With r²SCAN+rVV10 with HSE06 band edges, we obtain for the copper interstitial in cadmoselite (CdSe) (under the most favourable growth conditions for the dopant, Δμ_Cu = 0 eV relative to the elemental phase) (remark: a lower state may be missing; not checked against measurements) a formation energy with Fermi level at valence band top (charge +1) of -0.12 eV and a formation energy with Fermi level in mid gap of 0.67 eV. With RPBE+D4, we obtain for Ru solute at the Cu(111)∥BLG coincidence-lattice interface (interfacial area of 0.66 nm² per solute, 12:13 surface-cell matching, rotated 16.1°, strains of -1.5% and -1.5% applied to the graphene) (remark: the same calculation in r2SCAN missed its lab check; an idealized interface, with no sites tried inside the graphene) a Rice-Wang change in the work of separation per solute atom (negative if embrittling) (solute on the Cu fracture surface) of 0.04 eV. With HSE06 on r²SCAN+rVV10 geometries, we obtain for wurtzite GaN with La on 33.3% of the cation sites ((0001) film at 0% biaxial strain, one quasi-random Ga32La16N48 cell) (remark: this method missed its lab check) a calculated band gap (counting any defect levels) of 2.29 eV. With DFT (r2SCAN), we obtain for an O atom (bonded to 2 In and 1 Ga; to 3 In and 1 Ga without the defect; 2.63 Å from the defect) at an O vacancy holding one H (charge -1; as H on metal; the missing O was bonded to 2 In and 2 Ga; nearest metals Ga at 2.0 Å, In at 2.2 Å, In at 2.4 Å, Ga at 2.5 Å and Ga at 3.3 Å) in amorphous indium-gallium oxide (3:1 In:Ga) (remark: such values missed their lab check; a learned potential made the glass; it may ionize in a larger cell; metals trap two of the electrons, and in HSE06 such forms are almost never as stable as charge +1; includes a lasting rearrangement of the glass) a quadrupole coupling C_Q of ¹⁷O of -3.34 MHz and a field-gradient asymmetry η of 0.39. Calculations on the mean line of the regular Al atoms inside the amorphous Al2O3 in a stack of amorphous Al2O3 on bixbyite In2O3(001) with PBEsol on HSE06 geometries (remark: one small model of the interface; the frozen core made Al's shifts 12% off in test molecules) yield a standard deviation over atoms of the initial-state Al 2p shift of 0.36 eV. With rev-vdW-DF2 on r²SCAN+rVV10 geometries, we obtain for the reaction Si-CH3 + H2 → Si-H + CH4 of one molecule with one Si-CH3 bond in hydrogenated amorphous silicon carbon nitride (SiCN:H) with 39 at.% H (model composition Si$_{36}$N$_{22}$C$_{28}$H$_{54}$) (one site picked for a low-lying product, d(Si–C) = 1.85 Å, attacked Si bound to 2 N + 2 C, leaving C to 3 H + 1 Si, ∠Si–C–X = 108°, 110°, 114°) (remark: barely checked against measurements; the glass is a bond-switching model; other bonds change too; probably about 0.2 eV too low, to judge by coupled cluster on molecules) a transition-state energy (relative to the free gas and the empty glass) of 2.77 eV and an activation barrier (from the molecule's lowest state beside the bond) of 2.80 eV. With harmonic transition-state theory on RPBE//rev-vdW-DF2, we obtain for the bond scission of adsorbed Nb(CO)$_{4}$ that gives Nb(CO)$_{3}$* and CO* on the Si-terminated (10$\bar{1}$2) surface of NbSi$_{2}$ a log10 of the backward rate constant in s⁻¹ (300 °C, per site at unit coverages) of 2.9. With DFT (r2SCAN), we obtain for GaAs (F-43m) (in compression along [111], other stresses relaxed) (remark: on a k-mesh that may miss the band edges; past the first instability in r2SCAN) a calculated band gap (at 20% compressive strain) of 0.00 eV, a calculated band gap (at 22% compressive strain) of 0.00 eV and a calculated band gap (at 24% compressive strain) of 0.00 eV.